First-principles data

At the PBEsol on HSE06 geometries level, an O vacancy with added H (charge +1; 0.4 Å into the amorphous HfO2 from the interface; nearest its centre are H at 0.0 Å, O at 1.0 Å and O at 1.8 Å) in a stack of amorphous HfO<sub>2</sub> on an amorphous In<sub>3</sub>GaZn<sub>2</sub>O<sub>8</sub> substrate (remark: atoms' shifts narrowly missed their lab check; one small model of the interface; atoms move off their sites; the passivant doesn't stay bonded at the defect) shows an initial-state O 1s binding energy shift due to the defect, for a single atom 3.2 Å from the defect centre of 0.10 eV, an initial-state O 1s binding energy shift due to the defect, for a single atom 3.3 Å from the defect centre of 0.24 eV, an initial-state O 1s binding energy shift due to the defect, for a single atom 3.4 Å from the defect centre of 0.41 eV and an initial-state O 1s binding energy shift due to the defect, for a single atom 3.5 Å from the defect centre of 0.24 eV.